{"formula": "CdS", "sg": "P63mc", "case": "-0.5% biaxial strain in the (10-10) plane", "expt.": "unstrained CdS (phase not stated): hole mass 0.8 m_e (weighted average)", "xc": "DFT-LDA", "hole effective mass (harmonic mean over directions) [m₀]": 0.260, "strain energy E_s [meV atom⁻¹]": 0.321, "average in-plane stress (σ_xx + σ_yy)/2 (tensile > 0) [GPa]": -0.421}
{"formula": "HfMoO5", "sg": "Pm", "case": "+3% uniaxial strain along [100], other dimensions held", "xc": "DFT (PBE)", "hole effective mass (harmonic mean over directions) [m₀]": 2.053, "strain energy E_s [meV atom⁻¹]": 5.499, "stress along the uniaxial loading direction (positive for tension) [GPa]": 4.119}
{"formula": "Ba3SrO4", "sg": "Pm-3m, No. 221", "case": "+4.5% uniaxial strain along [001]", "xc": "DFT (PBE)", "hole effective mass (harmonic mean over directions) [m₀]": 0.955, "stress along the uniaxial loading direction (positive for tension) [GPa]": 3.391}
{"formula": "PbSiO4", "sg": "P21, No. 4", "xc": "r2SCAN meta-GGA", "remark": "doubtful", "hole effective mass (harmonic mean over directions) [m₀]": 6.364}
{"formula": "LiLuO2", "sg": "R-3m, No. 166", "xc": "DFT (PBEsol)", "hole effective mass (harmonic mean over directions) [m₀]": 2.303}
{"formula": "Ge4SSe3", "sg": "Pm", "case": "at 2 GPa", "xc": "DFT-LDA", "remark": "doubtful", "hole effective mass (harmonic mean over directions) [m₀]": 0.433}
{"formula": "YAl2N3", "sg": "Cm, No. 8", "xc": "GLLB-SC", "hole effective mass (harmonic mean over directions) [m₀]": 3.647}
{"formula": "GaAlN2", "sg": "P3m1, No. 156", "xc": "DFT (PBE)", "hole effective mass (harmonic mean over directions) [m₀]": 0.659}